DFT results

TlTaF₆ in R-3m by DFT-PBEsol -> incompressibility 17 GPa
CsVS₃ in C222₁ by DFT-PBEsol -> incompressibility 23 GPa